In2GaAlSb2As2 [Cm] by PBEsol => mean separation ⟨d⟩ between antimony and its 4 closest neighbors 2.719 Å, mean separation ⟨d⟩ between arsenic and its 4 closest neighbors 2.574 Å
InGa3PBi2Sb [Cm, monoclinic] by PBE => mean separation ⟨d⟩ between antimony and its 4 closest neighbors 2.744 Å, mean separation ⟨d⟩ between bismuth and its 4 closest neighbors 2.795 Å
InGaAl2SbAs3 [Pm, monoclinic] by PBEsol => mean separation ⟨d⟩ between antimony and its 4 closest neighbors 2.653 Å, mean separation ⟨d⟩ between arsenic and its 4 closest neighbors 2.527 Å
In3GaSb3P [Pm] by PBEsol => mean separation ⟨d⟩ between antimony and its 4 closest neighbors 2.760 Å, mean separation ⟨d⟩ between phosphorus and its 4 closest neighbors 2.581 Å
ordered Ga0.25Al0.75Sb [Pm, monoclinic] by r²SCAN => mean separation ⟨d⟩ between antimony and its 4 closest neighbors 2.672 Å
InGa2AlSbAs3 [Cm] by PBE => mean separation ⟨d⟩ between antimony and its 4 closest neighbors 2.667 Å, mean separation ⟨d⟩ between arsenic and its 4 closest neighbors 2.559 Å
ordered Ga0.5Al0.5Sb [Cm, monoclinic] by PBE => mean separation ⟨d⟩ between antimony and its 4 closest neighbors 2.691 Å
ordered In0.75Ga0.25Sb [Pm, monoclinic] by PBEsol => mean separation ⟨d⟩ between antimony and its 4 closest neighbors 2.780 Å